Within GGA-PBEsol, Cd<sub>3</sub>S<sub>2</sub>Se (Immm, #71) (remark: without LO-TO splitting) is found to have a highest optical phonon frequency at Γ of 237 cm-1.